Calculated properties

r2SCAN+rVV10 gives the band of the Si-O stretch of OH bonded to Si (mixed with the bend of OH bonded to Si; the lower in wavenumber of 2 such; 2 modes per cell) at the reacting site after the step O-SiH2I* + H2O → O-SiH2(OH)* + HI (earlier: SiH2I2 binds at O-H and loses I as HI) on hydroxylated (101) face of α-cristobalite SiO₂ with 4.9 OH nm⁻² present as single silanols (cell area 1.6 nm²) (remark: the product may have lower forms) a ⟨d⟩ of the stretching bonds of 1.639 angstrom, a k_∥ (Cartesian, interatomic, along the bond) of 25.7 eV/Å² and a relative weight of the specified vibration in the band of 69 %.